HgTaVO6 (space group Cm) | r²SCAN+D4 | wavenumber of the softest optical phonon: 29 cm⁻¹ | highest Γ-point phonon frequency including LO–TO splitting: 973 cm⁻¹ | total bandwidth of hyperbolic dispersion: 663 cm⁻¹ | lowest IR-active phonon frequency: 29 cm⁻¹
K2HfSe3 (space group R-3) | HSE | theoretical smallest direct band-gap energy Eg,dir: 2.90 eV
In3AlSe5S (space group Pm) | r²SCAN+rVV10 | volume: 25.8 Å^3/atom
NiSi5P4 (space group I-4) | r²SCAN | optical permittivity ε_opt: 16.11